We ran r2SCAN on Fe3Co in Cmme, orthorhombic and found that its L* (CIELAB colour) is 78, its colour parameter a* is 0.00, its CIELAB b* is 2 and its C* is 2.
We ran r2SCAN on OsB2 in P6_3/mmc, hexagonal and found that its L* (CIELAB colour) is 74, its colour parameter a* is -2, its CIELAB b* is -3 and its C* is 4.